1. WCoSi [Pnma]: r2SCAN (remark: the magnetic order is undecided) largest atomic moment 0.37 μB, magnetisation 0.00 T, size of the spin polarisation at Fermi level 0.00 %, lead of parallel spins over the best other order -2 meV per magnetic atom
2. tetragonal Li2Ba2Sr2Sc2HfO8Te2 [I4/mmm]: r2SCAN density 5.67 g/cm³, energy above competing phases 54 meV/atom, cohesive energy 5.80 eV/atom
3. monoclinic NaCaScWO6 [P2_1], neutral O vacancy, O-rich growth conditions: r2SCAN+U defect formation energy 5.78 eV
4. In20Sn3N24 [P31m], (0001) surface: r2SCAN surface energy 1.59 J/m2